First-principles data

With GGA-PBEsol, we obtain for W2Mo3N5 (P-6m2) (+0.8% biaxial strain in the (0001) plane) a (0001) out-of-plane strain of -0.538 %.
With GGA-PBEsol, we obtain for beta-Si₃N₄ (+1.2% (0001) biaxial strain) a (0001) out-of-plane strain of -0.473 %.
With DFT-LDA, we obtain for ZnGeN2 (R3m) (-0.8% biaxial strain in the (0001) plane) a (0001) out-of-plane strain of 0.446 %.
Calculations on hexagonal NbMoS₂Se₂ (P6̄m2) (-1.5% (0001) biaxial strain) with PBE+D3(BJ) yield a (0001) out-of-plane strain of 0.524 %.
With r²SCAN, we obtain for trigonal W₂NbCrN₄ (P3m1) (+1% (0001) biaxial strain) a (0001) out-of-plane strain of -0.504 %.
Calculations on hexagonal VTaSe₄ (P6̄m2) (+0.8% (0001) biaxial strain) with PBE+D3(BJ) yield a (0001) out-of-plane strain of -0.389 %.
With rev-vdW-DF2, we obtain for trigonal ScGe₂SbTe₅ (P3m1) (+1% (0001) biaxial strain) a (0001) out-of-plane strain of -0.800 %.
With PBE+D3(BJ), we obtain for trigonal TiSnS₃Te (P3m1) (+1% (0001) biaxial strain) a (0001) out-of-plane strain of -0.622 %.
With GGA-PBE, we obtain for TaV2MoCN3 (P3m1) (-2.4% biaxial strain in the (0001) plane) a (0001) out-of-plane strain of 1.020 %.
With GGA-PBE, we obtain for rhombohedral GaBP₂ (R3m) (+0.8% (0001) biaxial strain) a (0001) out-of-plane strain of -0.262 %.
With rVV10, we obtain for trigonal GeSb₄Te₇ (-1% (0001) biaxial strain) a (0001) out-of-plane strain of 1.103 %.
Calculations on trigonal ordered W₀.₅Mo₀.₅N (P3m1) (-3% (0001) biaxial strain) with GGA-PBE yield a (0001) out-of-plane strain of 1.704 %.
Calculations on rhombohedral Cd₂Hg₂ZnTe₅ (R3m) (+1.5% (0001) biaxial strain) with GGA-PBE yield a (0001) out-of-plane strain of -1.052 %.
With r2SCAN+D3(BJ), we obtain for Sn2HfS6 (P-3m1) (-3% biaxial strain in the (0001) plane) a (0001) out-of-plane strain of 1.732 %.
Calculations on hexagonal PBr₃ (P6₃) (-1% (0001) biaxial strain) with r2SCAN+D3(BJ) yield a (0001) out-of-plane strain of 1.257 %.
Calculations on Ge2SbAlTe5 (P3m1) (+2% biaxial strain in the (0001) plane) with rev-vdW-DF2 yield a (0001) out-of-plane strain of -2.115 %.
With GGA-PBE, we obtain for Cs3Sb2I9 (P-3m1) (+1.6% biaxial strain in the (0001) plane) a (0001) out-of-plane strain of -1.159 %.
With GGA-PBEsol, we obtain for rhombohedral ordered Cd₀.₈Zn₀.₂O (R3̄m) (-0.8% (0001) biaxial strain) a (0001) out-of-plane strain of 0.835 %.
Calculations on W4SeS7 (R3m) (-1% biaxial strain in the (0001) plane) with PBE+D3(BJ) yield a (0001) out-of-plane strain of 0.523 %.
With GGA-PBEsol, we obtain for Ga4InN5 (R-3m) (-1% biaxial strain in the (0001) plane) a (0001) out-of-plane strain of 0.393 %.
Calculations on rhombohedral Zr₆NbN₇ (R3̄m) (-0.5% (0001) biaxial strain) with GGA-PBEsol yield a (0001) out-of-plane strain of 0.457 %.
Calculations on NbMo3S8 (P-6m2) (-1.5% biaxial strain in the (0001) plane) with PBE+D3(BJ) yield a (0001) out-of-plane strain of 0.480 %.
Calculations on 2H-WTe₂ (-3% (0001) biaxial strain) with rev-vdW-DF2 yield a (0001) out-of-plane strain of 1.533 %.
With GGA-PBEsol, we obtain for beta-quartz SiO₂ (+2% (0001) biaxial strain) a (0001) out-of-plane strain of -2.449 %.